Computed values

* a-InGaZnO4 (cooling rate 3 K/ps), Zn atom (bonded to 4 O; 3.30 Å from the defect) at an O vacancy holding one H (charge -1; as H on metal; the missing O was bonded to 2 Ga and 2 Zn; nearest metals Zn at 1.3 Å, Zn at 1.6 Å, Ga at 2.3 Å, In at 2.8 Å and Ga at 3.2 Å): LAK on r²SCAN geometries (remark: such values missed their lab check; a learned potential made the glass; it may ionize in a larger cell; metals trap two of the electrons, and in HSE06 such forms are almost never as stable as charge +1) ⁶⁷Zn quadrupolar coupling constant C_Q -14.6 MHz